Relaxed structures from a DFT study of interstitial C at the asymmetric 35.4° grain boundary (1 -4 1)/(-11 -4 5) (Σ27) in fcc Ir

They can include metastable forms and reference structures, such as a clean host or a free molecule. Learned potentials proposed many of the starting structures, and made any amorphous part.

The boundary with its guest (C2Ir198), relaxed in r2SCAN:
200
Lattice="8.1564 0 0.0063 2.7188 11.5349 0.0055 0.5819 -1.3217 30.8279" pbc="T T T"
Ir 4.752 9.307 0.268
Ir 7.483 9.307 0.261
Ir 10.218 9.3 0.259
Ir 6.125 4.787 0.628
Ir 3.404 4.802 0.677
Ir 8.828 4.813 0.67
Ir 2.024 0.305 1.124
Ir 4.767 0.316 1.118
Ir 7.475 0.319 1.146
Ir 3.402 7.389 1.645
Ir 6.106 7.385 1.612
Ir 8.834 7.391 1.593
Ir 2.045 2.864 1.993
Ir 4.788 2.858 1.988
Ir 7.467 2.868 1.989
Ir 6.102 9.926 2.528
Ir 8.871 9.913 2.502
Ir 3.419 9.957 2.56
Ir 2.001 5.453 2.907
Ir 4.787 5.462 2.908
Ir 7.458 5.474 2.911
Ir 3.391 0.938 3.348
Ir 6.114 0.949 3.416
Ir 0.735 0.93 3.47
Ir 2.027 8.002 3.922
Ir 7.484 8.012 3.911
Ir 4.771 8.03 3.979
Ir 3.442 3.537 4.157
Ir 8.801 3.542 4.198
Ir 6.121 3.517 4.279
Ir 7.501 10.56 4.662
Ir 10.206 10.56 4.767
Ir 4.747 10.582 4.95
Ir 3.395 6.074 5.062
C 0.912 1.833 5.231
Ir 6.158 6.098 5.24
Ir 8.802 6.079 5.223
Ir 4.594 1.647 5.551
Ir 7.231 1.553 5.919
Ir 6.118 8.61 6.242
Ir 2.014 4.001 6.265
Ir 3.276 8.474 6.313
Ir 4.751 4.123 6.436
Ir 7.39 4.241 6.618
Ir 8.85 9.705 6.746
Ir 1.94 1.341 6.791
Ir 6.75 11.161 7
Ir 9.115 7.318 7.483
Ir 3.179 5.892 7.56
Ir 4.524 10.304 7.785
Ir 7.73 0.222 7.985
Ir 5.506 1.844 8.031
Ir 3.225 3.272 8.387
Ir 6.867 6.286 8.442
Ir 9.119 4.806 8.51
Ir 4.667 7.796 8.62
Ir 10.483 9.246 8.812
Ir 8.222 10.76 9.043
Ir 3.271 0.75 9.202
Ir 0.974 2.17 9.279
Ir 6.873 3.748 9.351
Ir 4.626 5.23 9.601
Ir 2.316 6.748 9.807
Ir 8.182 8.209 9.872
Ir 5.971 9.706 10.067
Ir 0.981 -0.36 10.186
Ir 6.872 1.186 10.327
Ir 4.638 2.66 10.534
Ir 2.332 4.138 10.699
Ir 8.222 5.673 10.831
Ir 5.975 7.136 10.909
Ir 3.705 8.626 11.104
Ir 9.589 10.12 11.262
Ir 4.624 0.09 11.439
Ir 2.332 1.571 11.578
Ir 8.217 3.074 11.682
Ir 5.974 4.583 11.851
Ir 3.701 6.075 12.012
Ir 9.576 7.583 12.194
Ir 7.321 9.066 12.312
Ir 5.063 10.555 12.471
Ir 8.231 0.515 12.611
Ir 5.985 2.017 12.773
Ir 3.705 3.505 12.926
Ir 9.58 5.005 13.068
Ir 7.322 6.506 13.233
Ir 5.065 7.991 13.361
Ir 2.803 9.49 13.523
Ir 5.973 -0.549 13.679
Ir 3.696 0.952 13.831
Ir 1.42 2.445 13.968
Ir 7.334 3.938 14.145
Ir 5.067 5.424 14.27
Ir 2.789 6.927 14.41
Ir 8.688 8.429 14.6
Ir 6.42 9.915 14.74
Ir 1.435 -0.128 14.869
Ir 7.328 1.376 15.042
Ir 5.066 2.866 15.192
Ir 2.797 4.355 15.327
Ir 8.684 5.867 15.5
Ir 6.414 7.356 15.636
Ir 4.153 8.846 15.786
Ir 10.045 10.35 15.959
Ir 5.06 0.307 16.088
Ir 2.793 1.794 16.228
Ir 8.692 3.296 16.417
Ir 6.414 4.798 16.558
Ir 4.147 6.284 16.683
Ir 10.061 7.777 16.86
Ir 7.784 9.27 16.997
Ir 5.508 10.772 17.149
Ir 8.678 0.733 17.305
Ir 6.415 2.231 17.467
Ir 4.159 3.716 17.595
Ir 1.901 5.218 17.759
Ir 7.775 6.717 17.902
Ir 5.495 8.206 18.054
Ir 3.25 9.707 18.217
Ir 6.417 -0.332 18.357
Ir 4.159 1.156 18.516
Ir 1.904 2.639 18.634
Ir 7.78 4.147 18.816
Ir 5.507 5.64 18.977
Ir 3.263 7.149 19.146
Ir 9.148 8.651 19.25
Ir 6.857 10.133 19.388
Ir 1.891 0.103 19.566
Ir 7.776 1.596 19.724
Ir 5.506 3.087 19.918
Ir 3.259 4.549 19.996
Ir 9.149 6.085 20.129
Ir 6.843 7.563 20.294
Ir 4.609 9.036 20.501
Ir 10.5 10.582 20.642
Ir 5.51 0.516 20.761
Ir 3.299 2.014 20.955
Ir 9.165 3.474 21.021
Ir 6.855 4.993 21.227
Ir 4.607 6.474 21.477
Ir 10.506 8.053 21.549
Ir 8.21 9.473 21.626
Ir 3.259 -0.538 21.785
Ir 0.998 0.977 22.016
Ir 6.814 2.427 22.208
Ir 2.361 5.416 22.318
Ir 4.613 3.937 22.386
Ir 8.256 6.951 22.44
Ir 5.974 8.378 22.797
Ir 3.751 10.001 22.842
Ir 6.957 -0.081 23.043
Ir 2.366 2.905 23.344
Ir 8.302 4.331 23.268
Ir 4.731 -0.938 23.828
Ir 9.541 8.882 24.037
Ir 2.631 0.518 24.082
Ir 4.091 5.981 24.21
Ir 6.73 6.099 24.392
Ir 8.205 1.749 24.515
Ir 5.363 1.612 24.586
Ir 9.467 6.221 24.562
Ir 4.25 8.669 24.909
Ir 6.887 8.575 25.277
Ir 2.679 4.144 25.605
Ir 5.322 4.125 25.588
C 10.545 8.38 25.608
Ir 8.086 4.149 25.766
Ir 6.734 -0.36 25.878
Ir 1.275 -0.338 26.061
Ir 3.98 -0.338 26.165
Ir 5.359 6.705 26.549
Ir 2.68 6.681 26.63
Ir 8.039 6.685 26.671
Ir 6.71 2.192 26.849
Ir 3.997 2.21 26.917
Ir 9.454 2.22 26.906
Ir 5.366 9.273 27.412
Ir 10.746 9.292 27.358
Ir 8.09 9.285 27.48
Ir 4.022 4.748 27.917
Ir 6.694 4.76 27.92
Ir 9.48 4.769 27.92
Ir 2.61 0.309 28.326
Ir 5.379 0.296 28.3
Ir 8.061 0.266 28.268
Ir 4.014 7.354 28.839
Ir 6.693 7.365 28.84
Ir 9.436 7.359 28.835
Ir 2.647 2.832 29.235
Ir 5.375 2.837 29.216
Ir 8.079 2.834 29.183
Ir 4.006 9.903 29.682
Ir 6.713 9.906 29.709
Ir 9.457 9.917 29.703
Ir 2.653 5.41 30.157
Ir 5.356 5.435 30.199
Ir 8.077 5.42 30.151
Ir 1.263 0.922 30.568
Ir 3.998 0.916 30.566
Ir 6.729 0.916 30.56
